DFT results

Q: What does PBE give for ZnCdMg4O6 (space group Cm, No. 8)?
A: The mean atomic volume is 13.5 Å^3/atom.